DFT results

Experiment gives O8W2Zr (P213) a thermal conductivity of 0.8 W/(m K) (298 K). We ran r2SCAN+rVV10 on O8W2Zr (C2/c) (temperature: 300) and found that its lattice thermal conductivity in its best direction at 300 K by the Boltzmann equation in r2SCAN is 10.25 W/(m K), its mean lattice thermal conductivity with one isotope of each element at 300 K by the Boltzmann equation in r2SCAN is 6.63 W/(m K), its share of the heat-carrying phonons' scattering that is by four-phonon collisions at 300 K by the Boltzmann equation in r2SCAN is 9.0 %, its free path beyond which half of the heat is carried at 300 K by the Boltzmann equation in r2SCAN is 51.4 nm, its lattice thermal conductivity along a at 300 K by the Boltzmann equation in r2SCAN is 2.87 W/(m K) and its lattice thermal conductivity along b at 300 K by the Boltzmann equation in r2SCAN is 7.43 W/(m K).

We ran r2SCAN+rVV10 on MgS4Sc2 (Fd-3m) and found that its bulk modulus is 78 GPa.